MS-B86bl run on Y3PtZn2 [P-3m1], (10-10) surface, 8.5 Å film finished: calculated Eg = 0.00 eV
HSEsol+SOC run on rhombohedral InLi2RbCl6 [R-3] finished: calculated Eg = 5.32 eV
r2SCAN run on PdAu4Ag3 [I4/mmm], (100) surface, 10.1 Å film finished: calculated Eg = 0.00 eV
PBEsol+D3(BJ) run on monoclinic ordered Si0.75Ge0.25S [Cm] finished: calculated Eg = 0.00 eV
HSE06 run on trigonal Bi2La3Se [P-3m1], (10-10) facet, 15.7 Å slab finished: calculated Eg = 0.00 eV
HSE06 run on rhombohedral Al2NiSr [R3m], (11-20) facet, 10.5 Å slab finished: calculated Eg = 0.00 eV
mBEEF run on trigonal OsRuSrO6 [P312], (11-20) facet, 10.5 Å slab (remark: doubtful) finished: calculated Eg = 0.43 eV
rev-vdW-DF2 run on orthorhombic ordered Ti2PtSi1.5Ge0.5 [Amm2] finished: calculated Eg = 0.00 eV
WC run on tetragonal OsMnTa2 [P4/mmm] finished: calculated Eg = 0.00 eV
PBEsol run on tetragonal NbTiSb [I4mm], (100) facet, 3.5 Å slab finished: calculated Eg = 0.00 eV
HSE06 run on monoclinic ZrCu2Tl2S4 [C2/m], (010) facet, 5.6 Å slab finished: calculated Eg = 2.11 eV
HSE06 run on HfZrGe2 [Pmc21], (010) surface, 5.3 Å film finished: calculated Eg = 0.00 eV